Calculated properties

Q: What does r2SCAN+rVV10 give for tetragonal CdZnTe2(001) [zincblende (100)] with an orthorhombic Pd3Te2(010) overlayer (remark: this method failed a lab check: work of separation)?
A: The ideal work of separation (W_sep) is 0.821 J/m^2.

Task: estimate the r2SCAN+rVV10 result for tetragonal Cu2CdSnS4(001) with a pyrite CoS2(100) overlayer (remark: this method failed a lab check: work of separation).
Answer: ideal work of separation (W_sep) 0.639 J/m^2

Task: estimate the r2SCAN+rVV10 with HSE06 band edges result for Pnma Sb2S3(100) on F-43m InSb(110).
Answer: valence band step from InSb to Sb2S3 -1.03 eV and conduction band step from InSb to Sb2S3 0.662 eV

Q: What does r2SCAN+rVV10 give for cubic Si(100) with a tetragonal Sr2TiO4(001) overlayer?
A: The smallest cross-interface atomic separation is 1.74 Å and the dipole-induced potential shift at the interface is -4.12 eV.

Task: estimate the r2SCAN+rVV10 result for cubic CaO(100) with a rhombohedral PdCoO2(01-12) overlayer, fit 2 (remark: this method failed a lab check: work of separation).
Answer: ideal work of separation (W_sep) 0.709 J/m^2

Task: estimate the r2SCAN+rVV10 with HSE06 band edges result for a cubic YN(100)/tetragonal Ca2ZnN2(001) junction, fit 2.
Answer: valence band step from Ca2ZnN2 to YN 0.0866 eV and conduction band step from Ca2ZnN2 to YN -0.447 eV

Q: What does r2SCAN+rVV10 give for the PtTeS/ZrS2 vdW heterojunction?
A: The interlayer adhesion energy is 14.3 meV Å⁻², the d_interlayer is 3.26 Å and the interface dipole (ID) is 0.0348 eV.

Task: estimate the r2SCAN+rVV10 with HSE06 band edges result for a tetragonal Ca4Sb2O(001)/tetragonal SnO2(100) junction, fit 3.
Answer: valence band step from SnO2 to Ca4Sb2O 4.07 eV and conduction band step from SnO2 to Ca4Sb2O 2.58 eV

Task: estimate the r2SCAN+rVV10 result for orthorhombic Sc2S3(001) with a cubic Ir(110) overlayer.
Answer: smallest cross-interface atomic separation 2.37 Å and dipole-induced potential shift at the interface 0.938 eV

Q: What does r2SCAN+rVV10 with HSE06 band edges give for cubic ThN(100) deposited on tetragonal BAsO4(100) (remark: this method failed a lab check: a barrier's change between two metals on one substrate)?
A: The ΦBn is 1.30 eV and the ΦBp is 5.45 eV.

Q: What does r2SCAN+rVV10 give for tetragonal PrOCl(001) with a hexagonal Nb2AlC(0001) overlayer (remark: this method failed a lab check: work of separation)?
A: The ideal work of separation (W_sep) is 1.04 J/m^2.

Task: estimate the r2SCAN result for the ZrO2–Zn3Ta interface (remark: a learned potential made the glass; this method failed a lab check: effective work function on HfO₂).
Answer: gate electrode EWF 3.92 eV